DFT results

r2SCAN predicts that HAlO2 (Pa-3) (+2.4% uniaxial strain along [001], other dimensions held) has a hole effective mass (harmonic mean over directions) of 1.130 m_0, a strain energy per atom of 5.305 meV atom⁻¹ and an axial stress under uniaxial loading (tensile positive) of 10.13 GPa. BLYP predicts that BaCdMoWO8 (No. 82) (remark: doubtful) has a hole effective mass (harmonic mean over directions) of 3.100 m_0. PBEsol gives layered lithium niobite (-2% equibiaxial strain in (11-20)) a hole effective mass (harmonic mean over directions) of 0.607 m_0, a strain energy per atom of 9.687 meV atom⁻¹ and an avg. in-plane stress (+ = tension) of -8.011 GPa. r2SCAN gives BaPbHf2O6 (P4/mmm) (-2.4% biaxial strain in the (001) plane) a hole effective mass (harmonic mean over directions) of 0.530 m_0, a strain energy per atom of 21.54 meV atom⁻¹ and an avg. in-plane stress (+ = tension) of -10.56 GPa. PBEsol gives HgB2ZrO6 (No. 148) a hole effective mass (harmonic mean over directions) of 1.080 m_0. SCAN gives ordered In0.5Al0.5Sb (No. 160) (-0.75% equibiaxial strain in (0001)) a hole effective mass (harmonic mean over directions) of 0.094 m_0, a strain energy per atom of 1.375 meV atom⁻¹ and an avg. in-plane stress (+ = tension) of -0.817 GPa. r2SCAN+D3(BJ) predicts that Mo4SSeTe6 (No. 6) (+1% [010] uniaxial strain, lateral dimensions fixed) has a hole effective mass (harmonic mean over directions) of 1.276 m_0, a strain energy per atom of 0.928 meV atom⁻¹ and an axial stress under uniaxial loading (tensile positive) of 1.399 GPa. r2SCAN gives defect chalcopyrite zinc thiogallate (+1% uniaxial strain parallel to [100]) a hole effective mass (harmonic mean over directions) of 0.492 m_0, a strain energy per atom of 0.278 meV atom⁻¹ and an axial stress under uniaxial loading (tensile positive) of 0.502 GPa. r2SCAN+rVV10 predicts that AlB4N5 (No. 160) has a hole effective mass (harmonic mean over directions) of 0.929 m_0. r2SCAN predicts that YScGaN3 (No. 44) has a hole effective mass (harmonic mean over directions) of 0.477 m_0. r2SCAN+D3(BJ) gives schuetteite (Hg3SO6) (No. 152) (+1.2% equibiaxial strain in (0001)) a hole effective mass (harmonic mean over directions) of 1.691 m_0, a strain energy per atom of 2.121 meV atom⁻¹ and an avg. in-plane stress (+ = tension) of 2.066 GPa. PBEsol predicts that Ba2SrTi3O9 (Cmmm) (+1.6% uniaxial strain along [100]) has a hole effective mass (harmonic mean over directions) of 1.173 m_0, a strain energy per atom of 2.639 meV atom⁻¹ and an axial stress under uniaxial loading (tensile positive) of 4.517 GPa. rev-vdW-DF2 predicts that Ga4Se3S (P3m1) (-4.5% biaxial strain in the (0001) plane) has a hole effective mass (harmonic mean over directions) of 0.367 m_0, a strain energy per atom of 39.66 meV atom⁻¹ and an avg. in-plane stress (+ = tension) of -6.189 GPa. GFN1-xTB (tight binding) gives ZrSi5N8 (Pm) a hole effective mass (harmonic mean over directions) of 2.111 m_0, a Hill-averaged shear modulus GH of 52.44 GPa, a Young's modulus E in the Hill approximation of 141.2 GPa, a Poisson's ratio (Hill) of 0.346 and a longitudinal wave speed cL in a polycrystal of 8.109 km s⁻¹. r2SCAN predicts that InSc2BN4 (No. 8) (-0.75% equibiaxial strain in (010)) has a hole effective mass (harmonic mean over directions) of 1.229 m_0. PBE gives Ba2ScTaO6 (No. 25) a hole effective mass (harmonic mean over directions) of 1.675 m_0. Experiment gives unstrained TiO2 (anatase, I41/amd) a hole mass of 0.8 m_e (298 K). GFN1-xTB (tight binding) gives TiO2(B) (C2/m) (+3% biaxial strain in the (001) plane) (remark: doubtful) a hole effective mass (harmonic mean over directions) of 2.629 m_0. PBE gives lanthanum scandate (No. 11) (remark: doubtful) a hole effective mass (harmonic mean over directions) of 2.132 m_0. PBEsol predicts that BaPb2Ti3O9 (No. 65) has a hole effective mass (harmonic mean over directions) of 0.620 m_0. PBEsol predicts that BaCaTi2O6 (No. 160) has a hole effective mass (harmonic mean over directions) of 1.238 m_0. mBJ predicts that ordered HfS1.5Se0.5 (No. 156) (at a pressure of 8 GPa) has a hole effective mass (harmonic mean over directions) of 0.366 m_0. PBEsol gives Ga2AlN3 (No. 156) (at a pressure of 12 GPa) a hole effective mass (harmonic mean over directions) of 0.651 m_0. PBEsol gives hafnium germanate (No. 65) a hole effective mass (harmonic mean over directions) of 1.650 m_0, a Hill-averaged shear modulus GH of 115.8 GPa, a Young's modulus E in the Hill approximation of 297.1 GPa, a Poisson's ratio (Hill) of 0.283 and a longitudinal wave speed cL in a polycrystal of 6.922 km s⁻¹. PBE gives HfTi3O8 (C2/m) (-3% uniaxial strain along [010]) a hole effective mass (harmonic mean over directions) of 4.243 m_0.